Compound	Functional	Result
P63/mmc BN(0001) on Pnnm RuP2(010)	r²SCAN+rVV10 with HSE06 band edges	valence-band edge of BN above that of RuP$_{2}$ -0.915 eV; conduction-band edge of BN above that of RuP$_{2}$ 3.56 eV
AgI(100) (F$\bar{4}$3m)/Mg$_{2}$NF(001) (I4$_{1}$/amd)	r²SCAN+rVV10 with HSE06 band edges	valence-band edge of AgI above that of Mg$_{2}$NF 0.0295 eV; conduction-band edge of AgI above that of Mg$_{2}$NF -1.37 eV
Rb$_{2}$PtC$_{2}$(10$\bar{1}$0) (P$\bar{3}$m1) on a CuInS$_{2}$(103) (I$\bar{4}$2d) substrate	r²SCAN+rVV10	W$_{sep}$ 0.556 J/m^2; closest atomic contact across the interface 2.51 Å; interface dipole -3.38 eV
LaCuO$_{2}$(01$\bar{1}$2) (R$\bar{3}$m) on an AlAs(100) (F$\bar{4}$3m) substrate, fit 2	r²SCAN+rVV10	W$_{sep}$ 0.958 J/m^2; closest atomic contact across the interface 1.78 Å; interface dipole -2.12 eV